substitutional Zn on the Al site at the 180° domain wall lying in the (213̄0) plane of wurtzite AlN, IDB* model, kink interval 2½ cells, step mechanism: kink motion, charge: -1, wall area per defect: 82 Å² by r2SCAN on r2SCAN+rVV10 geometries (remark: not checked against measurements; uncorrected for its images' field, which can attract the wall) => trapping energy of the defect at the domain wall, positive if attractive 0.035 eV, abs(ΔE) between the two domains 0.000 eV
Si in place of Al at the 180° domain wall on (21-30) in wurtzite AlN, an IDB* with a kink every 2½ cells, whose step moves those kinks, at +4% biaxial strain across the polar axis, charge +1, one defect per 83 Å² of wall by HSE06 on r2SCAN+rVV10 geometries (remark: not checked against measurements; uncorrected for its images' field, which can attract the wall) => trapping energy of the defect at the domain wall, positive if attractive 0.071 eV, abs(ΔE) between the two domains 0.000 eV
substitutional O on the N site at the 180° domain wall lying in the (101̄0) plane of wurtzite AlN, IDB*-type inversion domain wall (zigzag), defect in the +1 charge state, areal defect density 1/185 Å⁻² by HSE06 on r2SCAN+rVV10 geometries (remark: not checked against measurements; uncorrected for its images' field, which can attract the wall) => trapping energy of the defect at the domain wall, positive if attractive 0.139 eV, abs(ΔE) between the two domains 0.000 eV
Sn replacing a host Nb atom at the 180° domain wall lying in the (112̄0) plane of ferroelectric LiNbO₃ (R3c), Y-wall, charge state -1, defect site (0.5, 0.5, 0.5) in rhombohedral coordinates of the non-polar reference structure, 82 Å² wall area per defect by LDA on r2SCAN+rVV10 geometries (remark: not checked against measurements; uncorrected for its images' field, which can attract the wall) => trapping energy of the defect at the domain wall, positive if attractive 0.122 eV, abs(ΔE) between the two domains 0.003 eV
Al in place of Hf paired with a vacancy of O at the 180° domain wall on (010) in polar orthorhombic (Pca21) HfO2, with the tetragonal pattern reversed and the polar layers in register, which is locally Pbca, charge +1, defect at (0, 0, 0) and (-0.25, -0.25, -0.25) of the non-polar parent's cell, 3-fold O site, one defect per 53 Å² of wall by HSE06 on r2SCAN+rVV10 geometries (remark: not checked against measurements; the defect partly reverses its neighbours; the defect changes its form as the wall passes; a layer can be half reversed, so the wall's places are only nominal; uncorrected for its images' field, which can attract the wall) => trapping energy of the defect at the domain wall, positive if attractive -0.069 eV
Y_Hf–V_O complex at the 180° (100) domain wall in orthorhombic Pca2_1 Hf₀.₅Zr₀.₅O₂, tetragonal distortion pattern reversed, polar layers aligned, cation layers alternating along c, charge state +1, defect pair at (0, 0, 0) and (-0.25, -0.25, 0.25) in the nonpolar parent cell, 3-fold coordinated O site, wall area 51 Å² per pair by r2SCAN on r2SCAN+rVV10 geometries (remark: not checked against measurements; the wall doesn't stay at some places; the wall slides freely from some places; the wall is held partway through a step, so it depends on the defects' spacing; uncorrected for its images' field, which can attract the wall) => trapping energy of the defect at the domain wall, positive if attractive 1.116 eV
O-site F dopant at a head-to-tail 90° domain wall on the (101) plane of tetragonal PbTiO₃, defect of charge +1 located at (0.5, 0.5, 0) in the paraelectric parent cell, one per 89 Å² of wall area by r2SCAN on r2SCAN+rVV10 geometries (remark: not checked against measurements; the periodic cell distorts the wall's potential step; uncorrected for its images' field, which can attract the wall) => trapping energy of the defect at the domain wall, positive if attractive 0.228 eV, abs(ΔE) between the two domains 0.010 eV
Si substituting for Zr at the 180° domain wall on (100) in ferroelectric orthorhombic (Pca2_1) ZrO₂, with the tetragonal pattern reversed and the polar layers in register, charge 0, defect at (0, 0, 0) of the non-polar parent's cell, one defect per 51 Å² of wall by PBEsol on r2SCAN+rVV10 geometries (remark: not checked against measurements; the defect partly reverses its neighbours; the two domains differ here, though by symmetry they shouldn't; the wall slides freely from some places) => trapping energy of the defect at the domain wall, positive if attractive -0.065 eV